According to r2SCAN meta-GGA, an unsupported Ø 1.24 nm nanowire with [100] axial orientation, made of TaAs (I41md) (24 atoms per repeat, as Ta12As12, 300 K, current along the wire, by projection on atomic spheres) (remark: partly reconstructed from the ideal cut; magnetic here, unlike the bulk, perhaps spuriously; its moments gain little, and may vanish with more k-points; very sensitive to the Fermi level) has a fraction of the ballistic conductance carried by undercoordinated atoms of 63.0 %.
According to r2SCAN meta-GGA, an unsupported Ø 1.23 nm nanowire with [100] axial orientation, made of Ir (Fm-3m) (32 atoms per repeat, 300 K, current along the wire, by projection on atomic spheres) has a fraction of the ballistic conductance carried by undercoordinated atoms of 74.0 %.